According to r²SCAN, Ba2 Fe1 Ni1 O6 (R3̄m) has a V/N of 12.7 Å³/atom.
At the r2SCAN+rVV10 level, Br3 H4 N1 Si1 (R3c) shows a V/N of 18.9 Å³/atom.